Calculated properties

## InGaAs (In fraction 0.8125)/InAlAs (In fraction 0.875), strained to In₀.₈₇₅Al₀.₁₂₅As (001)
HSE06 + SOC results
CBO (In₀.₈₇₅Al₀.₁₂₅As relative to In₀.₈₁₂₅Ga₀.₁₈₇₅As): 0.136 eV
VBO (In₀.₈₁₂₅Ga₀.₁₈₇₅As relative to In₀.₈₇₅Al₀.₁₂₅As): 0.0798 eV
calculated bandgap of In₀.₈₁₂₅Ga₀.₁₈₇₅As: 0.351 eV
calculated bandgap of In₀.₈₇₅Al₀.₁₂₅As: 0.567 eV

## cubic ZnS(100) on a cubic MgSe(100) substrate
r²SCAN+rVV10 results
work of interfacial separation: 0.924 J/m^2
minimum interfacial distance: 2.64 angstrom
interface dipole: 0.688 eV

## cubic ZnTe(100) on an antiferroelectric PbZrO₃(001) substrate
r²SCAN+rVV10 results
work of interfacial separation: 1.01 J/m^2
minimum interfacial distance: 1.92 angstrom
interface dipole: 0.852 eV

## Cd₆OS₅ in P-4m2, #115
r²SCAN+rVV10 results
bulk modulus: 69 GPa

## zircon-type CaCrO₄(110) on a tetragonal LuVO₄(110) substrate, fit 2
r²SCAN+rVV10 results
work of interfacial separation: 1.78 J/m^2
minimum interfacial distance: 2.29 angstrom
interface dipole: -0.595 eV

## bilayer NbPdTe₅
r²SCAN+rVV10 results
remark: this method failed a lab check: work of separation
interlayer separation energy: 0.328 J/m^2

## cubic Sc₂O₃(100) on a cubic MgTe₂(100) substrate
r²SCAN+rVV10 results
work of interfacial separation: 0.971 J/m^2
minimum interfacial distance: 1.89 angstrom
interface dipole: 0.0959 eV

## In₀.₇₅Al₀.₁₈₇₅Ga₀.₀₆₂₅As/AlAsSb (Sb fraction 0.75), strained to In₀.₈₇₅Al₀.₁₂₅As (001)
HSE06 + SOC results
CBO (AlAs₀.₂₅Sb₀.₇₅ relative to In₀.₇₅Al₀.₁₈₇₅Ga₀.₀₆₂₅As): 1.00 eV
VBO (In₀.₇₅Al₀.₁₈₇₅Ga₀.₀₆₂₅As relative to AlAs₀.₂₅Sb₀.₇₅): -0.179 eV
calculated bandgap of In₀.₇₅Al₀.₁₈₇₅Ga₀.₀₆₂₅As: 0.651 eV
calculated bandgap of AlAs₀.₂₅Sb₀.₇₅: 1.47 eV

## orthorhombic YAlO₃(100)/pyrochlore Lu₂Sn₂O₇(110) heterojunction
r²SCAN+rVV10 with HSE06 band edges results
VBO (YAlO₃ relative to Lu₂Sn₂O₇): -0.238 eV
CBO (YAlO₃ relative to Lu₂Sn₂O₇): 2.67 eV

## trigonal MgBr₂(0001)/tetragonal K₂HgO₂(001) heterojunction
r²SCAN+rVV10 with HSE06 band edges results
VBO (MgBr₂ relative to K₂HgO₂): -3.83 eV
CBO (MgBr₂ relative to K₂HgO₂): -1.65 eV

## body-centered cubic Mo(110) on a trigonal AlPO₄(0001) substrate
r²SCAN+rVV10 results
minimum interfacial distance: 2.17 angstrom

## cubic Li₂S(110) on a cubic CuBr(110) substrate
r²SCAN+rVV10 results
work of interfacial separation: 0.903 J/m^2
minimum interfacial distance: 2.20 angstrom
interface dipole: -0.975 eV

## hexagonal PdTe(10-10) on a monoclinic La₂SiO₅(010) substrate
r²SCAN+rVV10 results
remark: this method failed a lab check: work of separation
work of interfacial separation: 0.399 J/m^2

## B1 NdTe(100) on a cubic SrSe(100) substrate, fit 2
r²SCAN+rVV10 results
remark: this method failed a lab check: work of separation
work of interfacial separation: 0.363 J/m^2

## Er on InGaAs2(001)
r²SCAN with HSE06 band edges results
remark: this method failed a lab check: a barrier's change between two contacts on one III–V crystal; this method failed a lab check: a barrier's change between two nitrides or other such compounds on Si or Ge; 4f levels left out
n-type Schottky barrier: -0.410 eV
p-type Schottky barrier: 0.929 eV

## monoclinic BiVO₄(010)/tetragonal Zr₃GeO₈(001) heterojunction
r²SCAN+rVV10 with HSE06 band edges results
VBO (BiVO₄ relative to Zr₃GeO₈): 0.805 eV
CBO (BiVO₄ relative to Zr₃GeO₈): -1.77 eV

## hexagonal NbN(10-10) on a zircon-type HfSiO₄(110) substrate
r²SCAN+rVV10 results
minimum interfacial distance: 1.81 angstrom
interface dipole: -0.616 eV

## RuPtBe₂ in Fm-3m, #225
r²SCAN results
E_form: -0.53 eV/atom

## IrO₂(110)/1L-ZrNCl contact
r²SCAN+rVV10 with HSE06 band edges results
remark: this method failed a lab check: a barrier's change between two contacts, against spectra
n-type Schottky barrier: 1.25 eV
p-type Schottky barrier: 1.63 eV

## Ho₃Pt₂Al₄ in P-62m, #189
PBEsol results
bulk modulus: 106 GPa

## tetragonal CdZnTe₂(100) [zincblende (110)]/cubic CdTe(110) heterojunction
r²SCAN+rVV10 with HSE06 band edges results
VBO (CdZnTe₂ relative to CdTe): 0.0826 eV
CBO (CdZnTe₂ relative to CdTe): 0.321 eV

## Fm-3m SrO(100) on Pnma Ba3GeO(010), fit 2
r²SCAN+rVV10 results
work of interfacial separation: 0.435 J/m^2
minimum interfacial distance: 2.48 angstrom
interface dipole: -0.934 eV

## hexagonal Nb₂AlC(0001) on an orthorhombic perovskite BaTiO₃(010) substrate
r²SCAN+rVV10 results
minimum interfacial distance: 1.97 angstrom
interface dipole: 1.22 eV

## cubic Li₂Te(111) on an α-B₆O(10-11) substrate, fit 2
r²SCAN+rVV10 results
work of interfacial separation: 1.26 J/m^2
minimum interfacial distance: 1.80 angstrom
interface dipole: -2.26 eV

## WSSe/WS₂ bilayer
r²SCAN+rVV10 with HSE06 band edges results
remark: this method failed a lab check: barrier for holes
VBO (WS₂ relative to WSSe): -0.607 eV

## P41212 Ti5Si4(001) on Fm-3m LiI(100)
r²SCAN+rVV10 results
minimum interfacial distance: 2.64 angstrom
interface dipole: 0.0334 eV

## cubic CeO₂(111) on a rhombohedral TlErS₂(0001) substrate
r²SCAN+rVV10 results
work of interfacial separation: 0.289 J/m^2
minimum interfacial distance: 3.16 angstrom
interface dipole: 0.126 eV

## PtS2 on PtTe2
r²SCAN+rVV10 results
binding energy between the layers: 14.7 meV/Å²
interlayer distance: 3.56 angstrom
interface dipole: 0.193 eV

## cubic ZnGa₂O₄(100) on a monoclinic Al₂O₃(100) substrate
r²SCAN+rVV10 results
minimum interfacial distance: 1.91 angstrom
interface dipole: 0.695 eV

## face-centered cubic Au(111) contact to cubic ThO₂(111)
r²SCAN+rVV10 with HSE06 band edges results
remark: this method failed a lab check: a barrier's change between two metals on one substrate
n-type Schottky barrier: 3.17 eV
p-type Schottky barrier: 2.86 eV

## face-centered cubic Pt(100) contact to cubic ZnSe(100), fit 2
r²SCAN+rVV10 with HSE06 band edges results
remark: this method failed a lab check: a barrier's change between two metals on one substrate
n-type Schottky barrier: 1.31 eV
p-type Schottky barrier: 1.03 eV
observed: Pt on ZnSe: Schottky barrier for electrons = 1.4 eV (300 K, vacuum cleaved, photoresponse)

## cubic KCl(100) on an orthorhombic BaCeO₃(010) substrate
r²SCAN+rVV10 results
work of interfacial separation: 0.795 J/m^2
minimum interfacial distance: 2.88 angstrom
interface dipole: 0.889 eV